DFT results

Compound & System & Method & Remark & Free energy difference at 25 °C between the two points that fix the ωB97M-V barrier (upper minus lower) [kJ/mol] \\
\hline
wet-etch step in which aqueous OH⁻ and N(CH3)4⁺ together break the Si-Ge bond of the SiGe model SiH2(GeH3)-GeH3 & associative reaction path, 1 M etchant as a preformed complex, 3 added explicit waters & B3LYP-D4/C-PCM & this method missed its lab check; a structure keeps a stray imaginary mode; the vibrations don't confirm a saddle; ωB97M-V's barriers for Ge and SiGe are far above those from measured etch rates & 61.1 \\
wet-etch step in which HF in water breaks the Si-O bond of the SiO2 cluster model Si(OH)3-OSiH3 & explicit solvation by 3 further H2O, 1 mol dm⁻³ etchant, by an associative mechanism & B3LYP-D4/C-PCM & this method missed its lab check & 63.8 \\
the aqueous cleavage of the Si-N bond of SiF3-NH2 (a cluster model of silicon nitride) by HF with H3O⁺ & 3 further explicit waters, etchant at 1 mol/L, its parts already together, associative path & B3LYP-D4/C-PCM & this method missed its lab check; ωB97M-V's Si-N barriers are far below those from measured etch rates & 79.4 \\
acidic Nb–N hydrolysis of NbO(OH)2-NHNbO(OH)2 (oxidized Nb nitride surface cluster) with H3O⁺(aq) & extra explicit H2O: 3, etchant: 1 mol/L, reaction type: hydrolysis & B3LYP-D4/C-PCM & this method missed its lab check; rough, as its top isn't a saddle; the metal has fewer neighbors than in many solids, so may react far more easily than its film; the metal may hold too few waters; ωB97M-V's barriers on metals are below measured ones; forms with a further bridge, which can be much lower, were left out & 22.8 \\
the aqueous cleavage of the Si-H bond of Si-H at a corner of a ten-atom cage cut from silicon and capped with H, as on a (111) face (a cluster model of silicon) by OH⁻ & 3 further explicit waters, etchant at 1 mol/L, associative path & B3LYP-D4/C-PCM & this method missed its lab check & 108.3 \\
aqueous-phase reaction of OH⁻ with GeH2(OH)-GeH3 (Ge cluster model) that breaks the Ge-Ge bond & explicit solvation by 3 further H2O, 1 mol dm⁻³ etchant, by an associative mechanism & B3LYP-D4/C-PCM & this method missed its lab check; ωB97M-V's barriers for Ge and SiGe are far above those from measured etch rates & 82.7 \\
aqueous cleavage of the Ge-N bond of Ge(OH)3-NHGeH3 (a cluster model of germanium oxynitride) by HF2⁻ & explicit solvation by 3 further H2O, 1 mol dm⁻³ etchant, by an associative mechanism & B3LYP-D4/C-PCM & this method missed its lab check & 39.0 \\
the aqueous cleavage of the B-O bond of [B(OH)3-OSiH3]⁻ (a cluster model of borosilicate glass) by OH⁻ & 3 further explicit waters, etchant at 1 mol/L, dissociative path & B3LYP-D4/C-PCM & this method missed its lab check; continuum solvation is poor at so high a charge & 51.0 \\